DFT results

Bi substituting for Pt in Ca7CuPt2O12 (space group C2) (1 in 4) was studied in PBEsol, where its net μ_spin per cell equals 1 μ_B and its highest spin magnetic moment among all atomic sites equals 0.539 μ_B.

Neutral Bi on the Te site (BiTe) (site 3 of 4) in MnBi2Te4 (space group No. 2) (28-atom simulation cell) was studied in optPBE-vdW (remark: not the ground state), where its net μ_spin per cell equals 19 μ_B and its highest spin magnetic moment among all atomic sites equals 4.180 μ_B.

Within HSE06, a substitutional Pb impurity at the In site (PbIn) in chalcopyrite AgInTe2 (1 out of 8) (remark: doubtful) is found to have a net μ_spin per cell of 0.500 μ_B and a highest spin magnetic moment among all atomic sites of 0.076 μ_B.

Within PBEsol, Mn substituting for Si (site 1 of 2) in B3Si (space group Imma) (1 in 16) is found to have a net μ_spin per cell of 3 μ_B and a highest spin magnetic moment among all atomic sites of 2.745 μ_B.